Calculated properties

BaCrS2 (space group P4/nmm) by SevenNet-l3i5 (machine-learned potential) -> mean atomic volume 24.6 A^3/atom
MoRh2 (space group Cmcm), Mo_Rh (q = 0) defect (next to 4 Mo and 8 Rh), simulation box of 36 atoms by r2SCAN meta-GGA -> near-Fermi-level density of states (DOS, window half-width ≈ 0.4 eV) 0.759 states/eV per atom
Mg2AuIn (space group P4/mmm), Va_Au (q = 0) defect, 32 atoms per supercell, pure elements as reference by GGA-PBEsol -> ΔEf 1.08 eV
Ca2NBr (space group R-3m), Va_N (q = 0) defect, simulation box of 28 atoms by GGA-PBEsol (remark: doubtful) -> net spin magnetic moment per cell 0.006 Bohr magnetons, maximum local spin moment 0.000 Bohr magnetons
Sc2Ru3Co (space group R-3m), Va_Co (q = 0) defect, simulation box of 24 atoms by GGA-PBEsol -> near-Fermi-level density of states (DOS, window half-width ≈ 0.4 eV) 1.005 states/eV per atom, net spin magnetic moment per cell 0.000 Bohr magnetons, maximum local spin moment 0.000 Bohr magnetons
Ta4WC5 (space group I4/mmm) by MACE-MPA-0 (machine-learned potential) (remark: without LO-TO splitting) -> top zone-centre optical mode 587 cm^-1
LaRuSn3 (space group I4mm), (100) surface, 9.5 Å film by HSE06 hybrid DFT -> calculated electronic band gap 0.00 eV [experiment: bulk LaRuSn3 (Pr3Rh4Sn13 type, Pm-3n): band gap 0 eV (a metal, no gap)]
Pd5NiGeSi2(010) slab (space group Amm2), 16.9 Å thick layer by HSE06 hybrid DFT -> calculated electronic band gap 0.00 eV